compound & system & theory & remark & result \\
\hline
clean molybdenum (110) surface & tricarbonyl(trimethylenemethane)ruthenium adsorbed on a full inhibitor layer of bis(dimethylamino)dimethylsilane (bound by SiMe2(NMe2)2 → SiC6H17N2* + ½ H2; 2.0 per nm²), less one molecule per cell,, in-plane cell area 1.54 nm², pressure of the gas 10 Pa & transition-state theory on r²SCAN+rVV10 & not checked against measurements; the adsorbed molecule has taken so much charge that it has all but reacted; the inhibitors move aside, over an unknown barrier; with estimated vibrations & log10 of the equilibrium fractional coverage by the intact molecule, ignoring reactions (250 °C) 0.0 \\
methylated amorphous SiO2 (a model of SiOCH), with 2.8 Si-CH3 and 1.4 OH per nm² & H2 adsorbed on a full inhibitor layer of hexafluoroacetylacetone (enol) (bound by Hhfac + OH* → C5HO2F6* + H2O; 0.7 per nm²), 1.45 nm² cell, gas at 10 Pa & transition-state theory on ωB97M-V//r²SCAN+rVV10 & r2SCAN+rVV10 missed its lab check on layers' densities and losses; one patch of a glass that a learned potential made; the slab may have a lower form & log10 of the equilibrium fractional coverage by the intact molecule, ignoring reactions (250 °C) -7.3 \\
clean ruthenium (0001) surface & (2,4-dimethylpentadienyl)(ethylcyclopentadienyl)ruthenium adsorbed on a full inhibitor layer of acetylacetone (enol) (bound by Hacac → C5H7O2* + ½ H2; 2.5 per nm²), in-plane cell area 1.57 nm², pressure of the gas 10 Pa & transition-state theory on r²SCAN+rVV10 & not checked against measurements; with estimated vibrations & log10 of the equilibrium fractional coverage by the intact molecule, ignoring reactions (250 °C) -6.4 \\
amorphous Al₂O₃ with 7.2 OH/nm² & WF6 adsorbed on a full inhibitor layer of bis(dimethylamino)dimethylsilane (bound by SiMe2(NMe2)2 + H* → SiC4H12N* + C2H7N; 1.8 per nm²), less one molecule per cell,, in-plane cell area 1.11 nm², pressure of the gas 10 Pa & transition-state theory on rev-vdW-DF2//r²SCAN+rVV10 & not checked against measurements; one patch of a glass that a learned potential made; the slab has a lower form; with estimated vibrations & log10 of the equilibrium fractional coverage by the intact molecule, ignoring reactions (400 °C) -8.3 \\
amorphous Si3N4 with 4.3 NH2 and 4.3 NH per nm² & MoO2Br2 adsorbed, 1.16 nm² cell, gas at 10 Pa & transition-state theory on rev-vdW-DF2//r²SCAN+rVV10 & not checked against measurements; one patch of a glass that a learned potential made; the slab has a lower form & log10 of the equilibrium fractional coverage by the intact molecule, ignoring reactions (250 °C) -2.2 \\
clean tungsten (110) surface & Mo(C6H6)2 adsorbed on a full inhibitor layer of acetic acid (bound by AcOH → C2H3O2* + ½ H2; 7.4 per nm²), less one molecule per cell,, in-plane cell area 1.48 nm², pressure of the gas 10 Pa & transition-state theory on r²SCAN+rVV10 & not checked against measurements; a structure isn't fully relaxed; with estimated vibrations & log10 of the equilibrium fractional coverage by the intact molecule, ignoring reactions (250 °C) -9.5 \\
amorphous HfO2 with 6.7 OH per nm² & MoCl5 adsorbed on a full inhibitor layer of butanethiol (bound by BuSH + OH* → C4H9S* + H2O; 3.3 per nm²), 1.19 nm² cell, gas at 10 Pa & transition-state theory on HSE06-D3(BJ)//r²SCAN+rVV10 & not checked against measurements; one patch of a glass that a learned potential made; with estimated vibrations & log10 of the equilibrium fractional coverage by the intact molecule, ignoring reactions (400 °C) -2.5 \\
clean TiN(100) & bis(ethylcyclopentadienyl)ruthenium adsorbed on a full inhibitor layer of 1-hexyne (bound by BuCCH → C6H9* + ½ H2; 5.6 per nm²), less one molecule per cell,, in-plane cell area 1.78 nm², pressure of the gas 10 Pa & transition-state theory on r²SCAN+rVV10 & not checked against measurements; its electronic state is in doubt; with estimated vibrations & log10 of the equilibrium fractional coverage by the intact molecule, ignoring reactions (250 °C) -8.4 \\